* free-standing SLG, one impact of a neutral 25 eV Ar atom, normal incidence, impact line 0.76 Å from one top C atom and 0.86 Å from another top C atom, slab at 0 K: r²SCAN molecular dynamics (remark: one trajectory, not a mean) final KE of the retained atoms (t = 172 fs) 6.32 eV, ΔPE at the last time step (172 fs) 14.92 eV, total energy absorbed by the damping that represents the bulk at the final time of 172 fs 2.55 eV
* amorphous ternary oxide containing gallium and zinc in a mole ratio of 1 to 5, Zn atom (bonded to 4 O; 3.69 Å from the defect) at an O vacancy (charge 0; the missing O was bonded to 1 Ga and 3 Zn; nearest metals Ga at 1.4 Å, Zn at 1.7 Å, Zn at 2.0 Å, Zn at 2.3 Å and Zn at 3.4 Å): DFT (r2SCAN) (remark: not checked against measurements; a learned potential made the glass; with the core hole its sign may differ) initial-state Zn 1s core-level shift (CLS) from the mean Zn binding energy in the defect-free film -0.24 eV, initial-state Zn 1s core-level binding energy shift relative to the same atom in the defect-free structure -0.04 eV